DFT results

Crystal, Symmetry, System, Theory, Remark, Result
Cu, Fm-3m, "Ru-Cl pair (Ru on Cu's site and Cl on Cu's site), 108-site supercell, 3.86 Å apart, on lattice sites 3.57 Å apart, sharing 4 host neighbours", RPBE on rescaled r2SCAN geometries, "the same calculation in r2SCAN missed its lab check on indium's pairs in Cu and Ag; the interaction reaches far, so further shells and periodic images may matter; may not be converged with the k-mesh", binding energy (positive if they attract) -0.031 eV
aqueous oxidation of the Si-Si bond of SiF-Si under the dimer of a nine-atom cage cut from Si(100) and capped with H (a cluster model of silicon) by H2O2, -, "3 further explicit waters, etchant at 1 mol/L, multistep oxidation", ωB97M-V/C-PCM//B3LYP-D4, this method missed its lab check; the change with temperature is unreliable, "log10 of the Eyring rate per bond in s⁻¹ (80 °C, 1 mol/L of etchant) -3.2"